First-principles data

| Formula | Symmetry | System | Theory | Workfunction [eV] |
|---|---|---|---|---|
| YZrRe3Os | P-6m2 | (11-20) surface | DFT (r2SCAN) | 3.99 |
| Hf-Cu compound HfCu2 | P6/mmm | (11-22) facet | DFT (r2SCAN) | 3.97 |
| Ti-Ru-Os-Al compound Ti6Ru6OsAl | R-3m | (01-18) facet | DFT (r2SCAN) | 4.02 |
| ScTe2 (scandium telluride) | P-3m1 | (0001) facet | r2SCAN+D4 | 5.98 |
| La2Pt6Si (lanthanum platinum silicide) | R-3m | (0001) facet | DFT-LDA | 4.89 |
| HfNTe | P4/nmm | (001) facet | DFT (r2SCAN) | 5.71 |
| TiSb2 (titanium antimonide) | I4/mcm | (211) facet | r2SCAN+rVV10 | 4.44 |
| La2Pd5Si2 (lanthanum palladium silicide) | P4/mmm | (112) facet | DFT (r2SCAN) | 3.79 |